DFT results

HSE06 gives ordered AlP0.5Sb0.5 in P3m1 (ε_biax = -1.5% in the (0001) plane) a calculated E_g (direct) of 0.915 eV.